Within SG4, Sb4Te3 (space group R-3m) is found to have a mean atomic volume of 30.3 Å³/atom. Al$_{7}$P$_{2}$AsSb$_{4}$ (space group R3m) was studied in HSE06, where its calculated lowest direct band-gap energy E$_{dir}$ equals 1.044 eV. Within PBEsol, ZrO$_{2}$ (space group Pnma) (at 1.5 gigapascals) is found to have a CBM effective mass of 0.73 m_0. Within HSE06+D3(BJ), C$_{12}$H$_{32}$N$_{2}$Se$_{9}$ (space group C2) is found to have a bulk modulus B of 8 GPa. In$_{2}$Ga$_{2}$Al$_{2}$SbN$_{5}$ (space group C2) was studied in PET-MAD-S 1.6 (machine-learned potential) (remark: without LO-TO splitting), where its highest optical phonon frequency at Γ equals 667 cm⁻¹. Within PBEsol+DMFT, CrIr$_{3}$ (space group P6$_{3}$/mmc) (+0.75% strain applied along the [0001] axis) is found to have a largest lasting magnetic moment of any d shell in the paramagnetic regime of 0.418 μ_B, a largest equal-time local magnetic moment of any d shell of 2.070 μ_B and a m*/m$_{band}$ of 1.229. Sr8AuN4 (space group R-3m) was studied in r2SCAN, where its heat of formation equals -0.74 eV per atom. RbPtO$_{6}$I (space group P312) was studied in MACE-MPA-0 (machine-learned potential), where its lowest optical phonon frequency at Γ (imaginary shown as negative) equals 59.81 cm⁻¹. Sc$_{4}$Bi$_{3}$Se (space group Cmmm) was studied in PBEsol, where its electronic DOS in a window of about ±0.2 eV centered on the Fermi energy equals 0.397 states/eV per atom. LuHBrI (space group P-3m1) was studied in r2SCAN (remark: doubtful: it includes the strain energy of another functional's geometry), where its heat of formation equals -1.56 eV per atom. Within optB88-vdW, Y$_{7}$Ni$_{2}$TeSe (space group Imm2) (+1% strain applied along the [001] axis) is found to have a calculated bandgap of 0.00 eV. In2ScB2N5 (space group R3m) was studied in PBEsol, where its calculated lowest direct band-gap energy E$_{dir}$ equals 0.850 eV. Within TM, NbCo$_{3}$Si$_{2}$ (space group P4/mmm) (fixed NbCo$_{3}$Al$_{2}$ cell) is found to have a calculated bandgap of 0.00 eV. CuCNSe (space group P6$_{3}$mc) was studied in HSE06, where its calculated bandgap equals 3.14 eV. Ag$_{2}$Au$_{5}$ (space group R-3m) was studied in HISS+SOC, where its electronic DOS in a window of about ±0.2 eV centered on the Fermi energy equals 0.231 states/eV per atom. NiAs-type AuSn was studied in optB88-vdW, where its elastic Debye temperature θ$_{D}$ equals 152.2 K.